## t-sodium thiophosphate
G0W0 from r2SCAN results
calculated excess of the least direct gap over the band gap by G0W0, before the exciton: 0.00 eV

## NaMnV2S6 in C2/m
DFT-r2SCAN results
volume: 20 Å³ per atom

## Al6C3N2 in R-3m
DFT-r2SCAN results
density: 3.04 g/cm³
energy above competing phases: 101 meV/atom
cohesive energy: 5.54 eV/atom
states at Fermi level: 0.05 per eV per atom
experimental value: density = 3.04 g/cm³

## CrS₄SnTl in Pm, monoclinic
r2SCAN+rVV10 results
net magnetic moment: 0.0 μB per atom

## Mg₃N₄W in Pmn2₁, orthorhombic
an optimally tuned hybrid (PBE-based, with a spin-orbit correction) results
calculated excess of the least direct gap over the band gap, by the optimally tuned hybrid: 0.11 eV

## GeRhS in P2₁/c, monoclinic
DFT-r2SCAN results
volume: 16 Å³ per atom

## (CNCl)(CCl4) in P3m1
r2SCAN+D4 results
density: 1.63 g/cm³
energy above competing phases: 200 meV/atom

## Ti2Fe2Sn in P4/mbm, double counting: fixed, kelvin: 600
PBEsol+DMFT at 600 K with a fixed double counting, paramagnetic results
paramagnet's gap by DMFT: 0.0 eV
mass enhancement by DMFT: 2.0
electronic heat capacity coefficient γ by DMFT, per formula unit: 34.6 mJ/(mol K²)
paramagnet's largest lasting local moment along one axis by DMFT: 0.9 μB
largest instantaneous local moment along one axis by DMFT: 1.94 μB

## CeCu₂Si₂ in I4/mmm, tetragonal, nonmagnetic calculation
DFT-r2SCAN results
shear modulus: 79 GPa
Young's modulus: 195 GPa

## C₃₆ClF₁₇Pb₉ in P1, triclinic
r2SCAN+rVV10 results
density: 5.33 g/cm³
energy above competing phases: 38 meV/atom
cohesive energy: 6.16 eV/atom
states at Fermi level: 0.00 per eV per atom

## AsC₂Y₂ in C2/m, monoclinic
DFT-r2SCAN results
volume: 18 Å³ per atom

## HO₂Tm in Pmn2₁, orthorhombic
DFT-HSE06 results
remark: 4f levels left out
calculated least direct gap: 6.44 eV

## KCuZnTe2 in Cccm
DFT-PBE results
net magnetic moment: 0.0 μB per atom

## Br₄Na₂V in Cmmm, orthorhombic
r2SCAN+U results
calculated band gap: 3.0 eV

## AlB₂CrO₆ in R3̄, rhombohedral
r2SCAN+U results
volume: 8 Å³ per atom

## AsPSiSr in I2₁2₁2₁, orthorhombic
DFT-HSE06 results
calculated band gap: 1.6 eV

## Cu3O4 in P21/c
DFT-HSE06 results
formation energy: -0.4 eV per atom

## CrO₆RuSr₂ in Cmc2₁, orthorhombic, transition: Curie
r2SCAN linear response results
mean-field Curie temperature by linear response: 1054 K
Curie-Weiss temperature by linear response: -1070 K
magnon bandwidth by linear response: 236 meV

## ClCoS in P6₃mc, hexagonal
DFT-HSE06 results
calculated least direct gap: 2.99 eV

## Cs₂KSb₃ in C2, monoclinic
HSEsol results
calculated least direct gap: 1.54 eV
density: 4.11 g/cm³
energy above competing phases: 60 meV/atom

## BaMnP₂Ru in Cmme, orthorhombic
DFT-r2SCAN results
volume: 20 Å³ per atom

## AlB2 in R3m
DFT-PBE results
volume: 9 Å³ per atom

## Ge₃Mo₅ in I4/mcm, tetragonal
DFT-r2SCAN results
formation energy: -0.1 eV per atom

## FHgOTl in P2₁/m, monoclinic
r2SCAN+rVV10 results
formation energy: -1.1 eV per atom

## LuCl₃ (lutetium(III) chloride) in R3̄c, rhombohedral
r2SCAN+rVV10 results
density: 4.47 g/cm³
energy above competing phases: 12 meV/atom
cohesive energy: 4.71 eV/atom
experimental value: LuCl3 (C2/m): density = 3.98 g/cm³

## Ru2VSi in Fm-3m
DFT-r2SCAN results
calculated band gap: 0.0 eV

## AlCrH₂O₄ in Pm, monoclinic
r2SCAN+U results
net magnetic moment: 0.0 μB per atom

## HfLi₂S₃ in P3̄m1, trigonal
r2SCAN+rVV10 results
density: 4.07 g/cm³
cohesive energy: 4.75 eV/atom
states at Fermi level: 0.336 per eV per atom

## AuF₆Na in Fm3̄m, cubic
DFT-r2SCAN results
net magnetic moment: 0.0 μB per atom

## SrAlPbH in P-3m1
r2SCANh results
formation energy: -0.5 eV per atom

## PdTmZn in P6̄2m, hexagonal
DFT-PBE results
density: 9.79 g/cm³
energy above competing phases: 8 meV/atom
states at Fermi level: 0.71 per eV per atom

## LuSb3O8 in C2
DFT-HSE06 results
calculated least direct gap: 4.25 eV